compound  space group  case  functional  remark  result
Pd₅ZnP  P4/mmm  (111) single crystal, in-plane transport perpendicular to [11̄0], fully diffuse surface scattering (p = 0)  r²SCAN + a Boltzmann size-effect model  not checked against measurements; its bulk resistivity comes from a calculation that missed its lab check  electrical resistivity as a 5 nm thin film at 295 K 23.3 micro-ohm cm; electrical resistivity as a 10 nm thin film at 295 K 17.3 micro-ohm cm; electrical resistivity as a 20 nm thin film at 295 K 14.1 micro-ohm cm
a-Si₃N₄ slab terminated by NH₂ (4.3 nm⁻²) and NH (4.3 nm⁻²)  -  reaction C11H19O2* + H2 → Hthd + H* at a full inhibitor layer of 2,2,6,6-tetramethyl-3,5-heptanedione (enol) (bound by Hthd + NH2* → C11H19O2* + NH3; 1.7 per nm²), 1.16 nm² slab cell, gas phase at 10 Pa  transition-state theory on rev-vdW-DF2//r²SCAN+rVV10  r2SCAN+rVV10 missed its lab check on layers' densities and losses; crowded by its periodic images; its edge-sharing tetrahedra may be unusually reactive; one patch of a glass that a learned potential made; the slab has a lower form  log10(k_−1/s⁻¹) for the reverse step at 250 °C -2.3; log10 of the reaction probability at 250 °C -21.9
amorphous SrTiO₃ with one added Li atom  -  charge state +1, averaged over cells  r²SCAN  not checked against measurements; a learned potential made the glass  barrier for 10 Å migration out of its deepest site 1.45 eV
non-crystalline In–Ga–Zn oxide with [In]:[Ga]:[Zn] = 1:2:1  -  O atom (bonded to 1 In, 2 Ga and 1 Zn; to 2 Ga and 1 Zn without the defect; 3.51 Å from the defect) at an O vacancy (charge 0; the missing O was bonded to 3 Ga; nearest metals Ga at 1.6 Å, Ga at 1.8 Å, Ga at 2.4 Å, Zn at 2.7 Å and Ga at 3.5 Å)  r²SCAN  not checked against measurements; a learned potential made the glass; with the core hole its sign may differ  initial-state contribution to the O 1s binding energy shift from the average over O atoms in the defect-free film 0.38 eV; ΔEB(O 1s, initial state) with respect to the same site in the defect-free cell 0.17 eV
Ir(CH₂CCH₂)(CO)₃* on Ir(111)  -  -  rev-vdW-DF2  this method missed its lab check; some starts fell apart, so it may be short-lived  formation energy relative to Ir(s), CH₄(g), H₂O(g) and H₂(g) 6.02 eV
gas-phase reaction [B(OH)3]2 → 2 B(OH)3  -  -  ωB97M-V//PBE0-D3(BJ)  not checked against measurements; the dimer is a loose pair  enthalpy of dissociation at 298 K 40.0 kJ/mol; ΔrG (298 K, 1 bar) -3 kJ/mol; ΔrG (500 K, 1 bar) -35 kJ/mol; ΔrG (700 K, 1 bar) -66 kJ/mol
NiAl (CsCl prototype), Σ5 (310)[001] symmetric tilt GB, Zn on Al site  -  replacing the least crowded aluminum atom, one solute atom for every 0.78 nm²  r²SCAN  not checked against measurements  energy of the segregated solute minus that of the solute on a substitutional site in bulk NiAl -0.05 eV
amorphous SiO₂ film surface with an areal OH density of 4.1/nm²  -  MoCl5 adsorbed on a full inhibitor layer of ethanol (bound by EtOH + OH* → C2H5O* + H2O; 3.4 per nm²), less one molecule per cell,, lateral cell area: 1.45 nm²  transition-state theory on HSE06-D3(BJ)//r²SCAN+rVV10  not checked against measurements; one patch of a glass that a learned potential made; the slab has a lower form; with estimated vibrations  Arrhenius desorption activation energy of the intact molecule at 400 °C 1.06 eV; log10 of the molecular desorption rate constant in s⁻¹ at 250 °C 7.4; log10 of the molecular desorption rate constant in s⁻¹ at 400 °C 9.7; log10 of the molecular desorption rate constant in s⁻¹ at 550 °C 11.1
adsorbed Al(CH₃CH(CH₂)CH₃)F on RuAl(100) with Al termination  -  -  optB88-vdW//rev-vdW-DF2  the same calculation in rev-vdW-DF2 missed its lab check  formation energy relative to Al(s), CH₄(g), HF(g) and H₂(g) -0.12 eV
Si₂₈B₆P₄O₇₅ glass (a borophosphosilicate with Si, B and P in the atomic proportions 14:3:2)  -  reaction B-O + H2O → B-OH + H-O of one molecule with one B-O bond, at a representative 1.37 Å B–O bond, attacked B coordinated by 3 O, leaving O by 1 B and 1 Si, B–O–Si angle 138°  r²SCAN on r²SCAN+rVV10 geometries  the same calculation in r2SCAN+rVV10 missed its lab check on reaction energies; the glass is a bond-switching model  ΔEr with respect to the isolated gas molecule and the empty glass host (exothermic if < 0) -0.05 eV
4H-silicon carbide  P6₃mc  Mo on the Si site (Mo_Si), 4H polytype, quasi-cubic Si site, charge q = 0, spin moment 2 μB, defect density 1 × 10²⁰ cm⁻³, orientational average  HSE06 (partly with r²SCAN force constants) + T-matrix and Boltzmann transport  the same calculation in r2SCAN missed its lab check; leaves out scattering by the defect's spin or reorientation; from a small supercell, whose images affect the defect strongly  κph at T = 200 K 267 W/m·K; κph at T = 400 K 135 W/m·K; κph at T = 600 K 94.7 W/m·K
CHCCHCC adsorbate on the Al/Co-terminated CoAl(110) facet  -  -  rev-vdW-DF2  -  net charge of the adsorbed species by Bader analysis -2.09 e; work function change upon adsorption at one adsorbate per 0.91 nm² -0.41 eV; upper end of the adsorbate's harmonic vibrational spectrum 3033 cm-1
perovskite CaTiO3 with 2 Y for Ca and 2 Al for Ti in 8 formula units  -  one quasi-random cell, stress-free, space group P1, pseudocubic axes a ≤ b ≤ c, single domain at 0 K and fixed strain  r²SCAN+rVV10 with PBEsol's Born charges and ε∞  this method missed its lab check; the perovskite cell's tilts and polarity may come from its cation order; the cell is polar, so this may be a frozen ferroelectric's response; r2SCAN+rVV10 overestimates undoped CaTiO3's permittivity  dielectric constant along a between fields of ±1 MV/cm 66.7; induced polarization along the a axis at 1 MV/cm for the stiffer field polarity 5.80 μC cm⁻²; a-axis stored energy density U at 1 MV/cm for the stiffer polarity 2.82 J/cm³; change in a-axis polarization from 0 to 1 MV/cm for the field polarity with the larger response 5.83 μC cm⁻²; energy storage density at 1 MV/cm along the a axis, in the softer sense 2.79 J/cm³
hafnium oxide  Pca2₁  N–F complex (N_O–F_O), charge +2, at a 3-fold site of O, C1 symmetry, local vibrational mode: the only one  HSE06 at r²SCAN's lattice  its lab check passed, but had no case like this; may lie within the host's longitudinal optical band  harmonic vibrational wavenumber 845 cm-1
I atom adsorbed on the Al/Rh-terminated (110) surface of RhAl  -  -  rev-vdW-DF2  -  shortest I–Rh bond length between adsorbate and surface 2.79 angstrom; shortest I–Al bond length between adsorbate and surface 2.96 angstrom
ScBr₃···Si₂H₆ precursor complex on the gas-phase silylation pathway to Sc(SiH₃)Br₂ + SiH₃Br  -  total electron spin 0  PW6B95-D3(BJ)//ωB97X-D3(BJ)  not checked against measurements  ΔH(298 K) relative to separated reactants -53.9 kJ/mol